Computed values

## CoV7 (Im-3m)
PET-OMat-S (machine-learned potential) results
incompressibility: 186 GPa

## Co2Cr (Pnma)
GGA-PBEsol results
incompressibility: 294 GPa

## Ni4PtRu2Mn (P4/mmm)
SevenNet-0 (machine-learned potential) results
incompressibility: 210 GPa

## Mo3Cr (Fm-3m), under an applied pressure of 5 GPa
vdW-DF2 results
incompressibility: 243 GPa

## ordered Cd0.25Hg0.25Zn0.5S (Ama2)
Stillinger-Weber (force field) results
incompressibility: 75 GPa

## PbH2S2 (P-3m1)
vdW-DF results
incompressibility: 17 GPa

## MgPb4Se2Te3 (I4mm)
GGA-PBEsol results
incompressibility: 46 GPa

## C4H6Se4 (P2_1/c), keeping the C4H6S4 lattice
r2SCAN+D3(BJ) results
incompressibility: 25 GPa

## ordered PbS0.25Te0.75 (R3m)
GGA-PBEsol results
incompressibility: 37 GPa

## PdIr5 (P4/mmm), keeping the Pt5Pd lattice
PET-OMat-S (machine-learned potential) results
incompressibility: 210 GPa

## Y4HfRh5 (P4/mmm)
PET-OMat-S (machine-learned potential) results
incompressibility: 117 GPa

## ordered NaIn0.5Al0.5Se2 (I-4)
WC results
incompressibility: 25 GPa

## SnCuPd2 (P4/mmm)
HSE06 results
incompressibility: 148 GPa

## SnSi6CGe6 (R3m)
MACE-MPA-0 (machine-learned potential) results
incompressibility: 74 GPa

## Al2In4Sb3As3 (P-4m2), keeping the In4Ga2Sb3As3 lattice
PET-MAD-S 1.6 (machine-learned potential) results
incompressibility: 52 GPa

## Cu2CdSnS3Se (Cm), Cm order with 50% unlike pairs
PET-OMAD-S (machine-learned potential) results
incompressibility: 63 GPa